{"formula": "ZnTe", "sg": "F-43m", "xc": "r²SCAN with spin-orbit coupling", "r2SCAN valence-band split-off energy [eV]": 0.870, "VB-edge spin splitting Δv from r2SCAN [meV]": 0.000, "conduction-band-edge spin splitting calculated with r²SCAN [meV]": 0.000, "r²SCAN linear spin-splitting constant α_CBM [eV Å]": 0.00, "Rashba contribution to the spin texture at the conduction band edge (r2SCAN) [%]": 0.00}
{"formula": "chalcopyrite BeSnAs2", "xc": "r²SCAN with spin-orbit coupling", "r2SCAN valence-band split-off energy [eV]": 0.329, "VB-edge spin splitting Δv from r2SCAN [meV]": 0.000, "linear-in-k spin-splitting parameter of the valence band edge from r²SCAN [eV Å]": 0.10, "relative weight of the Rashba component in the r2SCAN valence-band-edge spin texture [%]": 0.00, "conduction-band-edge spin splitting calculated with r²SCAN [meV]": 0.000}